Calculated properties

- FeCo (Imma, orthorhombic): r²SCAN heat of formation -0.17 eV/atom
- Hf5RuZn4 (P4/mmm, tetragonal): r²SCAN heat of formation -0.35 eV/atom
- C4H16Cl4CuN2O2 (C2/c, monoclinic): r2SCAN+rVV10 heat of formation -0.56 eV/atom
- CaPt2Cu3 (P6/mmm): r²SCAN heat of formation -0.44 eV/atom
- Hf2Zr4Al3N3 (C2/c, monoclinic): r²SCAN heat of formation -1.19 eV/atom
- Cs3Pr2ScSe6 (C2/m): r2SCAN+rVV10 heat of formation -1.95 eV/atom
- Cs5Cu3I2Cl6 (Cmcm): r2SCAN+rVV10 heat of formation -1.60 eV/atom
- LaBi2Cu2O4Te2 (I4/mmm, tetragonal): r2SCAN+rVV10 heat of formation -1.48 eV/atom
- Zr2Ir3Si5 (Ibam, orthorhombic): r²SCAN heat of formation -0.91 eV/atom
- CsLiCu2Cl4 (I222, orthorhombic): r2SCAN+rVV10 heat of formation -1.41 eV/atom
- CaEu3Nb2O9 (P-3m1, trigonal): r²SCAN heat of formation -3.14 eV/atom
- La2Ni4RhGe3 (P-4m2): r²SCAN heat of formation -0.60 eV/atom
- Y2Cu3GaAl4 (P-4m2, tetragonal): r²SCAN heat of formation -0.49 eV/atom
- YIrGe (P4/nmm): r²SCAN heat of formation -0.93 eV/atom
- Ba2Sr2Cu3CoO12 (Pm, monoclinic): r²SCAN heat of formation -1.60 eV/atom
- La2YRh4Sb3 (P-4m2, tetragonal): r²SCAN heat of formation -0.99 eV/atom